{"compound": "Ag2GaAlO4", "space_group": "P-3m1", "method": "DFT (r2SCAN)", "shear modulus [GPa]": 55, "Young modulus [GPa]": 148}
{"compound": "Nb2Mn2FeAl", "space_group": "Cmcm", "method": "DFT (r2SCAN)", "compression modulus [GPa]": 154}
{"compound": "LiAg3Ge2O6", "space_group": "P6_3/mcm", "method": "DFT (r2SCAN)", "formation energy [eV/atom]": -1.3}
{"compound": "RaGeSi5N8", "space_group": "Cm", "system": "start: r²SCAN", "method": "G0W0@r²SCAN", "smallest direct quasiparticle gap from G0W0 on top of r2SCAN [eV]": 5.57, "offset of the smallest direct gap above the band gap in G0W0 starting from r2SCAN [eV]": 0.23}